Task: estimate the r²SCAN+rVV10 result for the neutral V_Mo defect in cubic MoFe4Pt (F-43m, cubic) (24-atom cell, from the pure elements) (remark: doubtful).
Answer: energy of formation 2.59 eV

Q: What does PBEsol give for the neutral V_Cr defect in tetragonal Ti4CrPd3 (P4/mmm, tetragonal) (32-atom cell, from the pure elements)?
A: The energy of formation is 1.58 eV.

Task: estimate the r²SCAN+rVV10 result for the neutral V_Cu defect in rhombohedral Fr3Cu3As2 (R-3m, rhombohedral) (32-atom cell, from the pure elements) (remark: doubtful: it includes the strain energy of another functional's geometry).
Answer: energy of formation 0.67 eV

Q: What does SevenNet-0 (machine-learned potential) give for the neutral V_Cu defect in trigonal NaCuClI (P3m1, trigonal) (36-atom cell, from the pure elements)?
A: The energy of formation is -0.43 eV.

Task: estimate the HSE06 result for the neutral V_Pb defect in orthorhombic Pb2FeTaO6 (Amm2, orthorhombic) (30-atom cell, from the pure elements) (remark: not the ground state; doubtful: it includes the strain energy of another functional's geometry).
Answer: energy of formation 4.35 eV

Q: What does r2SCAN give for the neutral V_Cr defect in rhombohedral Zn2Cr3GaSe8 (R-3m, rhombohedral) (28-atom cell, from the pure elements) (remark: not the ground state)?
A: The energy of formation is 4.55 eV.

Q: What does r²SCAN+SOC give for the neutral Ir_Cu defect in tetragonal IrCu2Al3 (P4/mmm, tetragonal) (24-atom cell, from the pure elements)?
A: The energy of formation is -1.94 eV.

Task: estimate the r2SCAN result for a neutral Cu interstitial in GeSe (Cm) (30-atom cell, Ge-rich).
Answer: energy of formation 1.03 eV

Task: estimate the r2SCAN result for the neutral V_Se defect (site 2 of 3) in monoclinic CsAgPSe3 (P21/c, monoclinic) (24-atom cell, from the pure elements).
Answer: energy of formation 1.03 eV

Q: What does rev-vdW-DF2 give for the neutral V_As defect (site 2 of 5) in monoclinic In3Ga3PAs5 (Pm, monoclinic) (24-atom cell, from the pure elements) (remark: doubtful: it includes the strain energy of another functional's geometry)?
A: The energy of formation is 2.51 eV.

Task: estimate the PBEsol result for a neutral Cr-on-W antisite (site 2 of 3) in W3CrCN3 (P3m1) (32-atom cell, from the pure elements).
Answer: energy of formation -0.36 eV

Q: What does PBEsol give for the neutral Va_Se defect (next to 1 Cr, 2 Ti and 1 V) in triclinic CrTiVSe4 (P1, triclinic) (35-atom cell, from the pure elements) (remark: doubtful: it relaxed to a cell whose proportions differ from the given one's by over 8%)?
A: The energy of formation is 3.41 eV.

Task: estimate the vdW-DF2 result for the neutral V_Zr defect (14-fold site) in trigonal Zr6RhAs2 (P31m, trigonal) (27-atom cell, from the pure elements) (remark: doubtful: it includes the strain energy of another functional's geometry).
Answer: energy of formation 1.04 eV

Q: What does SevenNet-l3i5 (machine-learned potential) give for a neutral F interstitial in Ba2F2BrI (P4mm) (24-atom cell, from the pure elements)?
A: The energy of formation is -1.70 eV.

Q: What does HSE06 give for the neutral Br_Bi defect in rhombohedral BaCaBiBr (R-3m, rhombohedral) (32-atom cell, from the pure elements) (remark: doubtful: it includes the strain energy of another functional's geometry)?
A: The energy of formation is 1.01 eV.

Task: estimate the r²SCAN+D3(BJ)-ATM result for the neutral V_Zr defect (site 2 of 2) in hexagonal ZrSe2 (P63/mmc, hexagonal) (36-atom cell, Se-rich) (remark: doubtful: it includes the strain energy of another functional's geometry).
Answer: energy of formation 0.86 eV